| compound | symmetry | method | remark | result |
|---|---|---|---|---|
| In1 Sr1 Zn3 | I4mm, tetragonal | DFT-r2SCAN | metallic, and in good metals electrons carry most of the heat | B/G 2.51; longitudinal sound velocity 3.67 km/s; S-wave velocity V_S 1.87 km/s; average sound velocity 2.10 km/s; Debye characteristic temperature 223 K; theoretical minimum κ_L 0.52 W/mK |
| Ag2SO4 | I-42m | DFT-r2SCAN | - | Ag 4d electron count per atom (filled states) 9.9; Ag 4d-band center vs. VBM (occupied states) -2.32 eV; S 3p electron count per atom (filled states) 1.2; S 3p-band center vs. VBM (occupied states) -7.89 eV; O 2p electron count per atom (filled states) 4.9; O 2p-band center vs. VBM (occupied states) -4.75 eV |
| Ba4 Mn3 O12 Ti1 | R-3m, rhombohedral | r2SCAN+U | - | magnetization M 0.0 μ_B/atom |
| Ge5 Mn3 | P-4n2, tetragonal | DFT-r2SCAN | - | magnetization M 0.0 μ_B/atom |
| Cs2SnBrCl3 | I4mm | r2SCAN+rVV10 | - | shortest Sn–Cl bond length 2.75 Å; shortest Sn–Br bond length 3.00 Å; shortest Cs–Cl bond length 3.47 Å; shortest Cs–Br bond length 3.48 Å |
| PuI2Cl | Immm | r2SCAN+rVV10 shifted to the HSE06 gap | - | a-axis refractive index at 589 nm 2.12; n_b(589 nm) 1.89; real part of the refractive index for E ∥ c at 589 nm 1.97 |
| Pt3Cu4 | Imm2 | DFT-r2SCAN | - | ε″ (interband, 3 eV) 11; ε″ (interband, 5 eV) 5.1 |
| K1 Mo1 O8 P2 | P2_1/c, monoclinic | r2SCAN+U | - | energy offset ΔE to the next same-spin valence band 0.00 eV |